Ac4Si2AsO8Br (space group #11) by r2SCAN+rVV10 => E_form -3.29 eV/atom
In2Ga2O3(AsO4)2(0001) (space group #150) by r2SCAN+rVV10 => semilocal ionisation potential IP = E_vac − E_V 9.66 eV, EA (semi-local DFT) 8.03 eV
DyICl2 (space group C2/m), (001) surface by r2SCAN+rVV10 (remark: 4f levels left out) => ionization energy 7.36 eV
NbIr3Zn2 (space group R-3m), no spin by r²SCAN => E_form -0.46 eV/atom